Computed values

Task: estimate the RPA@r2SCAN result for rock-salt MgS [Fm$\bar{3}$m].
Answer: ΔE relative to the ZB phase -45.34 meV/atom